Simulation summary

NbIrCo2 (No. 123) / r²SCAN (remark: without LO-TO splitting) / highest phonon wavenumber at q = 0 (without LO–TO splitting) 241 cm-1
rock-salt ZnO / GGA-PBEsol (remark: doubtful) / hole effective mass (harmonic mean over directions) 0.756 mₑ [lab value: ZnO (P63mc): hole mass 0.59 m_e (overall value)]
SrCaZrRuO6 (Pmmm) / SevenNet-0 (machine-learned potential) (remark: without LO-TO splitting) / highest phonon wavenumber at q = 0 (without LO–TO splitting) 771 cm-1
RuSe2 (No. 164) / PBE+D3(BJ) / DOS near EF (about ±0.2 eV) 1.225 states/eV per atom / Fermi velocity averaged over the Fermi surface 2.911 10⁵ m/s / polycrystalline shear modulus in the Voigt-Reuss-Hill approximation 17.93 GPa / Hill-averaged Young's modulus 49.51 GPa / energy relative to the pyrite phase 321.9 meV atom⁻¹ / Poisson's ratio νH in the Hill approximation 0.381